Compound & Symmetry & Case & Functional & Remark & Result \\
\hline
Sr5Mg & P4/mmm & - & PBEsol & doubtful: two programs disagree under PBEsol & Drude plasma energy (along c) 1.690 eV; resistivity times mean free path, ρλ (along c) 42.62 10⁻¹⁶ Ω m² \\
RuGa2 & No. 123 & - & PBEsol & - & Drude plasma energy (along c) 5.897 eV; resistivity times mean free path, ρλ (mean over directions) 9.990 10⁻¹⁶ Ω m²; resistivity times mean free path, ρλ (in the basal plane) 9.382 10⁻¹⁶ Ω m²; resistivity times mean free path, ρλ (along c) 11.48 10⁻¹⁶ Ω m²; Poisson's ratio (Hill average) 0.287; longitudinal speed of sound in a polycrystal 5.491 km/s \\
Lu2SnN & R-3m & - & r2SCAN & doubtful & Drude plasma energy (along c) 2.305 eV; resistivity times mean free path, ρλ (along c) 55.68 10⁻¹⁶ Ω m² \\
Mo2Zn & No. 164 & in the Mo2Al lattice & r2SCAN & doubtful & Drude plasma energy (along c) 4.436 eV \\